Computed values

Within r2SCAN, Ca2AlTiSi2O9F [P1] is found to have an effective mass of electrons of 4.30 m_e.
Within r2SCAN, zinc orthosilicate-V [Imma, orthorhombic] is found to have an effective mass of electrons of 0.33 m_e.
Within r2SCAN+U+rVV10, Li3Tl3CrBr8 [C2/m, monoclinic] is found to have an effective mass of electrons of 2.60 m_e.
Within r2SCAN+rVV10, (H3O)Cl·5H2O [Pbcm] is found to have an effective mass of electrons of 0.49 m_e.
LiZnCl3 [Cmc21] was studied in r2SCAN+rVV10, where its effective mass of electrons equals 0.49 m_e.
Within r2SCAN, BaZnO2 (barium zinc oxide) [R-3m, rhombohedral] is found to have an effective mass of electrons of 0.61 m_e.
TlVPS5 [C2/m, monoclinic] was studied in r2SCAN, where its effective mass of electrons equals 5.10 m_e.
Within r2SCAN+U, InGa2MoO6 [C2/c] is found to have an effective mass of electrons of 0.34 m_e.
Sr2YWO6 [P2_1/c, monoclinic] was studied in r2SCAN+U, where its effective mass of electrons equals 1.00 m_e.
Within r2SCAN, K2PdPtO4 [Amm2, orthorhombic] is found to have an effective mass of electrons of 26.00 m_e.
Cu3TaTeS3 [R3m] was studied in r2SCAN, where its effective mass of electrons equals 1.20 m_e.
Cs2PdTeO6 [P-3m1] was studied in r2SCAN, where its effective mass of electrons equals 5.80 m_e.
Within r2SCAN+rVV10, MgMnGa4Se8 [C2, monoclinic] is found to have an effective mass of electrons of 0.30 m_e.
SrCaMgAs2 [Cmc21] was studied in r2SCAN+rVV10, where its effective mass of electrons equals 0.36 m_e.
Within r2SCAN, Ra2HfSnO6 [Fm-3m, cubic] is found to have an effective mass of electrons of 0.35 m_e.
Cs2NdSmSe4 [P2/m, monoclinic] was studied in r2SCAN+rVV10, where its effective mass of electrons equals 0.49 m_e.
Within r2SCAN, ScMoO4Cl [P4/nmm] is found to have an effective mass of electrons of 1.10 m_e.
LiBaMoN3 [Cmcm, orthorhombic] was studied in r2SCAN, where its effective mass of electrons equals 0.42 m_e.
La2CuGaSe5 [Cmc2_1, orthorhombic] was studied in r2SCAN+rVV10, where its effective mass of electrons equals 0.34 m_e.
Within r2SCAN, Fr4PdSi2O7 [P-1, triclinic] is found to have an effective mass of electrons of 4.00 m_e.
Ca2Bi10O17 [Cm, monoclinic] was studied in r2SCAN+rVV10, where its effective mass of electrons equals 1.50 m_e.
Rb2CaI2Br2 [I4/mmm, tetragonal] was studied in r2SCAN+rVV10, where its effective mass of electrons equals 0.38 m_e.
Within r2SCAN+rVV10, KFeSeS [C2, monoclinic] is found to have an effective mass of electrons of 4.50 m_e.
RbBe2(BO3)F2 [R32] was studied in r2SCAN, where its effective mass of electrons equals 0.56 m_e.
Within r2SCAN+rVV10, CsNbBr6 (caesium hexabromoniobate(V)) [C2/c, monoclinic] is found to have an effective mass of electrons of 3.30 m_e.
Rb2LiCoO4 [Fddd] was studied in r2SCAN+U, where its effective mass of electrons equals 16.00 m_e.
Within r2SCAN+rVV10, C14H18Br4GeN2 [C2/m, monoclinic] is found to have an effective mass of electrons of 1.40 m_e.
KLiThSe3 [Cmcm, orthorhombic] was studied in r2SCAN+rVV10, where its effective mass of electrons equals 0.86 m_e.
CsMgGaF6 [Imma] was studied in r2SCAN, where its effective mass of electrons equals 0.55 m_e.
NiB12H12 [C2/c, monoclinic] was studied in r2SCAN+rVV10, where its effective mass of electrons equals 6.10 m_e.
Within r2SCAN+rVV10, C6H2N6O2 [P2_1/c, monoclinic] is found to have an effective mass of electrons of 21.00 m_e.
Within r2SCAN+rVV10, LaAlTe2 [Pm, monoclinic] is found to have an effective mass of electrons of 0.46 m_e.